First-principles data

| Compound | Space group | System | Functional | Remark | Result |
|---|---|---|---|---|---|
| Si3Ge (P-4m2) with Sb on 2.08% of the Si sites (7.5×10²⁰ cm⁻³) | - | ordered alloy, periodic array of neutral dopants, site beside 2 Si and 2 Ge, at the undoped r2SCAN lattice, site symmetry mm2, no spin-orbit coupling | LAK on r²SCAN geometries | the same calculation in HSE06 missed its lab check; another form is close in energy, and other methods may prefer it | computed change in the band gap (undoped host with as many electrons in jellium) 0.003 eV |
| adsorbate-free β-Si₃N₄(0001) surface | - | band of the C-C stretch of CH3 bonded to C (mixed with the rock of CH3 bonded to C; the lower in wavenumber of 2 such; one mode per cell) at the reacting site after the step Hf(NEtMe)4 → Hf(NEtMe)3* + NEtMe*, cell area 1.5 nm² | r²SCAN+rVV10 | such values missed their lab check in r2SCAN+rVV10; the product may have lower forms | harmonic wavenumber 916 cm-1; harmonic wavenumber with D in place of H 757 cm-1 |
| TiAl | P4/mmm | interstitial O, most stable site, O next to 1 Al and 4 Ti | r²SCAN | run without spin, though r2SCAN would give the crystal moments | vibrational energy ħω of O in the fixed host (lowest of three modes) 56 meV; vibrational energy ħω of O in the fixed host (middle of three modes) 56 meV; vibrational energy ħω of O in the fixed host (highest of three modes) 57 meV |
| ordered Hf₀.₅Zr₀.₅O₂ | Cmmm | Ta in an interstitial position (Taᵢ) | DD-RSH-CAM | a lower state may be missing; spin-orbit coupling matters here, and is left out; less sure for a partly filled d or f shell; a charge may not be stable; the carriers may be the host's own; this method missed its lab check | transition level above valence band (-1/-2) 5.78 eV; transition level below conduction band (-1/-2) 0.67 eV; transition level above valence band (-2/-3) 5.96 eV; transition level below conduction band (-2/-3) 0.49 eV |